Computed values

Ti4Co3Rh (R-3m) by r²SCAN => R at λ = 450 nm 53 %, R at λ = 550 nm 50 %, R at λ = 633 nm 48 %, R at λ = 650 nm 48 %
Pd5AlSe (P4/mmm) by r²SCAN => R at λ = 450 nm 56 %, R at λ = 550 nm 59 %, R at λ = 633 nm 67 %, R at λ = 650 nm 68 %
Ba2ScZrSe6 (Fm-3m) by r²SCAN+rVV10 => R at λ = 450 nm 37 %, R at λ = 550 nm 30 %, R at λ = 633 nm 30 %, R at λ = 650 nm 30 %
LaGa2Al (C2/m) by r²SCAN => R at λ = 450 nm 56 %, R at λ = 550 nm 54 %, R at λ = 633 nm 56 %, R at λ = 650 nm 56 %